Calculated properties

With PBEsol, we obtain for diffusion of B in bulk bcc Mo (remark: the same calculation in r2SCAN missed its lab check) an activation energy of diffusion, Ea, with any defect formation energy included of 1.24 eV.
Calculations on self-diffusion of Rh along the fcc Rh Σ9[1-10](114) STGB with r2SCAN (remark: this method missed its lab check) yield an activation energy Q for diffusion parallel to [1-10], incl. any defect formation of 2.21 eV, an activation energy Q for diffusion parallel to [22-1], incl. any defect formation of 2.67 eV and an activation energy in the easiest direction minus the bulk value of -1.49 eV.
With PBEsol, we obtain for Ge grain-boundary diffusion in fcc Cu along the Σ5 (310)[001] symmetric tilt boundary (remark: the same calculation in r2SCAN missed its lab check) an activation energy Q for diffusion parallel to [001], incl. any defect formation of 0.81 eV, an activation energy Q for diffusion parallel to [1-30], incl. any defect formation of 1.22 eV, an activation energy in the easiest direction minus the bulk value of -1.07 eV and a difference between grain-boundary and bulk activation energies plus segregation energy (lowest-barrier direction) of -1.45 eV.